DFT results

1. cubic AlCuIrNb (F-43m), Ge on the Al site, 1/8 substitution: r²SCAN substitution energy 1.60 eV
2. monoclinic Cd8S4SeTe3 (Pm), O on the S site (site 2 of 4), 1/8 substitution: r²SCAN substitution energy 0.04 eV
3. tetragonal Ag8As (I4/mmm), Zn on the Ag site (next to 11 Ag and 1 As), 1/24 substitution: HSE (remark: doubtful: it includes the strain energy of another functional's geometry) substitution energy -0.09 eV
4. orthorhombic Ni3Pt4Co3Fe6 (Cmmm), Ir on the Co site (next to 8 Fe and 4 Pt), 1/6 substitution: HSE substitution energy -0.02 eV
5. orthorhombic HgCdMg2Te4 (Amm2), Bi on the Te site (next to 1 Cd, 1 Hg and 2 Mg), 1/16 substitution: rVV10 (remark: doubtful: it includes the strain energy of another functional's geometry) substitution energy 1.96 eV
6. tetragonal FeSi2 (iron disilicide) (P4/mmm), Mn on the Si site, 1/16 substitution: GGA-PBEsol substitution energy 1.07 eV
7. phi-AgIn2 (I4/mcm), As substituting for In, 1 in 16: rev-vdW-DF2 (remark: doubtful: it includes the strain energy of another functional's geometry) substitution energy 0.29 eV
8. rhombohedral CoFe3Nb2 (R-3m), Ga on the Co site, 1/4 substitution: r²SCAN substitution energy -0.47 eV
9. CuBC4N4 (P-43m), Ti substituting for Cu, 1 in 4: HSE (remark: doubtful: it includes the strain energy of another functional's geometry) substitution energy -0.41 eV
10. tetragonal InZnAgTi (P4mm), Sn on the In site, 1/8 substitution: HSE substitution energy 0.10 eV
11. CdFeC2O6 (R-3), B substituting for C, 1 in 8: rSCAN (remark: doubtful: it includes the strain energy of another functional's geometry) substitution energy -4.62 eV
12. orthorhombic Ga4InP4As (Imm2), Ge on the Ga site (site 3 of 4), 1/12 substitution: HSE substitution energy 1.96 eV
13. rhombohedral graphite (C) (R-3m), Cl substituting for C, 1 in 64: rVV10 (remark: doubtful: the cell's symmetry or starting geometry may have kept it from a lower structure) substitution energy 8.16 eV
14. orthorhombic ordered Sn0.125Ge0.625Si0.25 (Pmm2), Pb on the Sn site, 1/4 substitution: r²SCAN substitution energy 0.58 eV
15. monoclinic GaIn5P4Sb2 (Pm), Pb on the In site (site 1 of 5), 1/10 substitution: mBEEF (remark: doubtful: it includes the strain energy of another functional's geometry) substitution energy 1.37 eV
16. Au (gold), substitutional Sc dopant, 1/27 substitution: rev-vdW-DF2 (remark: doubtful: it includes the strain energy of another functional's geometry) substitution energy -2.43 eV
17. AlSb (aluminium antimonide), Cr on the Al site, 1/16 substitution: PET-OMat-S (machine-learned potential) substitution energy 1.79 eV
18. monoclinic AuAgBaS2 (C2/m), Cu on the Au site, 1/6 substitution: HSE (remark: doubtful: it includes the strain energy of another functional's geometry) substitution energy -0.31 eV
19. trigonal Pb2GeBr6 (P-31m), Sb on the Pb site, 1/6 substitution: HSE (remark: doubtful: it includes the strain energy of another functional's geometry) substitution energy 2.65 eV
20. tetragonal CuO (copper monoxide) (P42/mmc), Co on the Cu site, 1/16 substitution: GGA-PBEsol substitution energy -0.41 eV
21. orthorhombic MnTe2 (manganese ditelluride) (Cmcm), Nb on the Mn site, 1/8 substitution: HSE (remark: doubtful: it includes the strain energy of another functional's geometry) substitution energy -0.15 eV
22. ordered Sn0.5Ge0.5Se2, Sb on the Sn site in a sheet, 1/4 substitution: HSE (remark: doubtful: it includes the strain energy of another functional's geometry) substitution energy 0.86 eV
23. orthorhombic AlGa2N2As (Imm2), Mg on the Al site, 1/5 substitution: PET-MAD-S 1.6 (machine-learned potential) substitution energy -0.24 eV
24. tetragonal Zn2AuBaSi (I4mm), Al on the Zn site, 1/10 substitution: r2SCAN+SOC (remark: doubtful: it includes the strain energy of another functional's geometry) substitution energy -0.26 eV
25. hexagonal NiLaSb (P63/mmc), Si on the Sb site, 1/8 substitution: PET-OMat-S (machine-learned potential) substitution energy 0.56 eV
26. monoclinic As2SSe2 (C2/m), Cd on the As site (6-fold site), 1/12 substitution: PBEsol+D3(BJ) (remark: doubtful: it includes the strain energy of another functional's geometry) substitution energy -0.14 eV
27. In2Ga4Te5Se, Sb substituting for Te (site 3 of 5) in a sheet, 1 in 15: GGA-PBEsol (remark: doubtful) substitution energy 1.43 eV
28. monoclinic ZnLiRbO2 (C2/m), Au on the Zn site, 1/6 substitution: PET-OMat-S (machine-learned potential) substitution energy 3.33 eV
29. B20 PtAl (P213), Zn substituting for Pt, 1 in 16: HSE (remark: doubtful: it includes the strain energy of another functional's geometry) substitution energy 2.00 eV
30. orthorhombic In2RhLa (Cmcm), Ru on the Rh site, 1/8 substitution: HSE substitution energy 1.10 eV
31. rocksaline MoMgN2, Be on the Mg site, 1/8 substitution: PET-OMAD-S (machine-learned potential) substitution energy 1.39 eV
32. monoclinic GeSiC3 (Cm), P on the C site (site 6 of 6), 1/18 substitution: LDA (remark: doubtful: it includes the strain energy of another functional's geometry) substitution energy -0.60 eV